First-principles data

Formula; Symmetry; Theory; Magnetic moment per atom [μB/atom]
HfSi2N4; Pnma, #62; r²SCAN+rVV10; 0.00